DFT results

| Formula | Symmetry | Theory | ΔE$_f$ [eV atom⁻¹] |
|---|---|---|---|
| KRbAuBr$_3$Cl | Pm, #6 | LDA | -1.34 |